Simulation summary

Nb3Ni11TlSb2 in P4/mmm | DFT-r2SCAN | bulk modulus: 85 GPa
Se2SnY3 in P-3m1 | DFT-r2SCAN | magnetic moment: 0.0 μB per atom
AlFeRh2 in Fm-3m, (111) facet | DFT-r2SCAN | surface energy: 2.5 J/m²
EuO19Ta7 in P321 | DFT-r2SCAN (remark: the magnetic order is undecided) | largest atomic moment: 6.03 μB | magnetisation: 0.21 T | lead of parallel spins over the best other order: 0.0 meV per magnetic atom
C2GaMn3 in P63/mmc | DFT-r2SCAN | density: 6.82 g/cm³ | energy above competing phases: 47 meV/atom | cohesive energy: 4.71 eV/atom | states at Fermi level: 0.19 per eV per atom
Ba2MnUO6 in I4/m | r2SCAN+U | volume: 15 Å³ per atom
KTeO3F in P21/c | r2SCAN+rVV10 | bulk modulus: 33 GPa
ordered Mg0.5Cd0.5S in I-42d | DFT-HSE06 | formation energy: -1.1 eV per atom
In3Se3S in P-3m1 | r2SCAN+rVV10 | formation energy: -0.7 eV per atom
N4U3Zr in Cmmm | DFT-r2SCAN | largest atomic moment: 1.68 μB | magnetisation: 0.55 T | size of the spin polarisation at Fermi level: 43 % | lead of parallel spins over the best other order: 6 meV per magnetic atom
O4ScTa in I41md | DFT-r2SCAN | formation energy: -3.5 eV per atom
Co17Ni12 in I-43m | DFT-r2SCAN | largest atomic moment: 2.04 μB | magnetisation: 1.48 T | size of the spin polarisation at Fermi level: 71 % | lead of parallel spins over the best other order: 33 meV per magnetic atom
Pt7Ag5B2 in P31m | DFT-r2SCAN | magnetic moment: 0.0 μB per atom
Nb7O40ReRhTa7 in Cm | r2SCANh | formation energy: -2.7 eV per atom
GaMg4NbRh4 in Amm2 | DFT-r2SCAN | formation energy: -0.6 eV per atom
ORbTe2Zr2 in P4/mmm | DFT-PBEsol | bulk modulus: 47 GPa
Al4B4O14SnSr in P-1 | DFT-r2SCAN | magnetic moment: 0.0 μB per atom
PS in P21/c | DFT-HSE06 | theoretical band gap: 3.1 eV
ordered Ba1.5Sr1.5BeO4 in C2 | an optimally tuned hybrid (PBE-based, with a spin-orbit correction) | theoretical excess of the least direct gap over the band gap, by the optimally tuned hybrid: 0.00 eV
CaCdO8Te2 in P2/c, neutral V_O | DFT-r2SCAN | change of the net moment by a vacancy: 0.00 μB
Al8FeMo7O24 in Pm | r2SCAN+U | theoretical band gap with spin-orbit coupling: 1.09 eV
Al14O33Sr12 in I-4 | DFT-HSE06 | theoretical least direct gap: 2.84 eV | theoretical band gap with spin-orbit coupling: 2.82 eV
Nb2S6Ti in P3m1 | r2SCAN+rVV10 | largest atomic moment: 0.43 μB | magnetisation: 0.00 T | size of the spin polarisation at Fermi level: 0.00 % | lead of parallel spins over the best other order: -9 meV per magnetic atom
AsO5Sb in C2/c, (110) facet, atoms: as cut | r2SCAN+rVV10 | semilocal ionisation energy: 10.96 eV | semilocal electron affinity: 8.03 eV
C2HfW in P63/mmc, dilute solid solution of oxygen | DFT-r2SCAN | heat of solution of O on C's site: -1.61 eV | heat of solution of O on C's site at saturation: 3.18 eV | change of volume by one atom of O on C's site: 0.8 Å³
Ti2FeCo in Fm-3m | DFT-r2SCAN | bulk modulus: 150 GPa
CdHfO3 in R-3 | G0W0@r2SCAN (with r2SCAN's spin-orbit coupling added) | theoretical least direct gap by G0W0 with spin-orbit coupling: 5.09 eV | theoretical excess of the least direct gap over the band gap by G0W0 with spin-orbit coupling: 0.15 eV
Ir3O7 in C2/c, (100) facet | DFT-r2SCAN | adsorption energy of H2O by r2SCAN: -1.73 eV | adsorption energy of NH3 by r2SCAN: -2.42 eV | adsorption energy of H2O less that of NH3 by r2SCAN: 0.69 eV
H2OZn in P3m1 | r2SCANh | theoretical band gap: 3.4 eV
O39SSr16W8 in P1 | DFT-r2SCAN | volume: 14 Å³ per atom
ordered Ti3In0.5Ga0.5 in P-6m2, (0001) facet | DFT-r2SCAN | surface energy: 1.7 J/m²
HfMgN2 in I41/amd | r2SCAN+rVV10 | magnetic moment: 0.0 μB per atom